When an O atom (bonded to 3 In; 3.05 Å from the defect) at interstitial H (charge -1; as H on metal; nearest metals In at 1.7 Å, Ga at 2.7 Å, Zn at 3.0 Å, Zn at 3.3 Å and Ga at 3.5 Å) in amorphous InGaZnO4 of low density (5.24 g/cm³) is calculated with r2SCAN (remark: such values missed their lab check; a learned potential made the glass; usually not the lowest form at this charge), the C_Q(¹⁷O) is 4.36 MHz and the EFG asymmetry parameter η is 0.26.